DFT results

c-Si, Ge–H complex (Ge_Si–H_i), total magnetic moment 1 μB for q = 0 and 0 μB for q = -1, metastable configuration at q = 0 by DD-r2SCAN (remark: one charge is never the lowest (negative U)) => (0/−1) charge transition level above the VBM 0.44 eV, (0/−1) charge transition level below the CBM 0.71 eV